{"compound": "monoclinic Pb₄At₇I", "space_group": "#8", "method": "r2SCAN+rVV10", "enthalpy of formation [eV per atom]": -0.86}
{"compound": "tetragonal V₄Co₅", "space_group": "#139", "method": "r2SCAN", "enthalpy of formation [eV per atom]": -0.03}
{"compound": "orthorhombic Fr₃KBr₂Cl₂", "space_group": "#65", "method": "MS0", "enthalpy of formation [eV per atom]": -1.99}
{"compound": "monoclinic CsKNa₂Se₂", "space_group": "#11", "method": "PBEsol", "enthalpy of formation [eV per atom]": -1.09}
{"compound": "tetragonal Ca₆SnSiO₂", "space_group": "#139", "method": "MACE-MPA-0 (machine-learned potential)", "enthalpy of formation [eV per atom]": -1.61}
{"compound": "monoclinic Fe₃Si₄", "space_group": "#12", "method": "MS1", "remark": "doubtful: it includes the strain energy of another functional's geometry", "enthalpy of formation [eV per atom]": -0.07}
{"compound": "trigonal GaAlSeS", "space_group": "#164", "system": "sheet, 1-layer slab", "method": "rVV10", "enthalpy of formation [eV per atom]": -0.68}
{"compound": "monoclinic Mg₃Lu₄Co₂", "space_group": "#10", "method": "PBEsol", "enthalpy of formation [eV per atom]": -0.15}
{"compound": "tetragonal V₂MoWO₁₀", "space_group": "#81", "method": "WC", "remark": "doubtful: it includes the strain energy of another functional's geometry", "enthalpy of formation [eV per atom]": -2.17}
{"compound": "orthorhombic Co₂N (dicobalt nitride)", "space_group": "#58", "method": "MACE-MPA-0 (machine-learned potential)", "enthalpy of formation [eV per atom]": 0.04}
{"compound": "triclinic Cs₂PbO₂", "space_group": "#2", "method": "r2SCAN+rVV10", "enthalpy of formation [eV per atom]": -1.44}
{"compound": "tetragonal TaRuAu", "space_group": "#107", "method": "LAK", "remark": "doubtful: it includes the strain energy of another functional's geometry", "enthalpy of formation [eV per atom]": -0.20}
{"compound": "trigonal Ta₃Cu₂Al₃", "space_group": "#156", "method": "r2SCAN", "enthalpy of formation [eV per atom]": -0.03}
{"compound": "monoclinic In₃AsS₃", "space_group": "#8", "method": "PBEsol", "enthalpy of formation [eV per atom]": -0.42}
{"compound": "PuIn", "space_group": "P4/mmm", "method": "BLYP", "remark": "doubtful: it includes the strain energy of another functional's geometry", "enthalpy of formation [eV per atom]": -0.18}
{"compound": "tetragonal Nb₃Ag₂", "space_group": "#139", "method": "r2SCAN+D3(BJ)", "enthalpy of formation [eV per atom]": 0.11}